Calculated properties

Crystal & Symmetry & Theory & Plasma frequency [eV] & Rms Fermi velocity [×10⁵ m/s] & Resistivity times mean free path [×10⁻¹⁶ Ω m²] & Lowest plasma frequency [eV] & Highest plasma frequency [eV] & Resistivity times mean free path along best axis [×10⁻¹⁶ Ω m²] \\
\hline
monoclinic Sn2Rh3Sb2 & P2_1/c & DFT-r2SCAN & 2.74 & 3.56 & 26.2 & 2.08 & 3.27 & 20.4 \\